compound & case & theory & remark & result \\
\hline
nitrogen at the coincidence interface of iridium (111) with silicon-terminated 3C-SiC(111) & lowest-energy site, one solute atom per 0.77 nm², 4:3 surface unit cell match, twist angle 30°, SiC strain 1.9% and 1.9% & DFT-r2SCAN & an idealized interface, with no sites tried inside the SiC & shortest N-Si distance from the solute 1.74 Å; shortest N-Ir distance from the solute 1.93 Å; Bader charge of the N solute -1.36 e; Hirshfeld magnetic moment of the N solute 0.00 μB; Voronoi volume of the N solute 10.0 Å³ \\
N on an interstitial site at the (101) twin boundary in C54-structured TiSi2 & most stable site, one solute atom per 0.80 nm², with a the shortest axis and c the longest & DFT-r2SCAN & - & shortest N-Si distance from the solute 1.84 Å; shortest N-Ti distance from the solute 2.08 Å; Bader charge of the N solute -2.37 e; Voronoi volume of the N solute 8.3 Å³ \\
interstitial N at the coincidence interface of C54 TiSi2(001) with Si-terminated 3C-SiC(111) & most stable site, one solute atom per 0.59 nm², matched at 3:7 surface cells, rotated by 10.7°, SiC strained by 1.6% and 1%, with a the shortest axis and c the longest & DFT-r2SCAN & an idealized interface, with no sites tried inside the SiC & shortest N-Si distance from the solute 1.72 Å; shortest N-Ti distance from the solute 2.11 Å; Bader charge of the N solute -2.38 e; Voronoi volume of the N solute 10.1 Å³ \\
interstitial N at the tetragonal WSi2(110)/Si-terminated 3C-SiC(111) coincidence interface & lowest-energy site, one solute atom per 0.71 nm², 4:9 surface unit cell match, twist angle 0.2°, SiC strain -1.7% and -2.5% & DFT-r2SCAN & an idealized interface, with no sites tried inside the SiC & shortest N-Si distance from the solute 1.72 Å; shortest N-W distance from the solute 2.04 Å; Bader charge of the N solute -2.28 e; Voronoi volume of the N solute 10.1 Å³ \\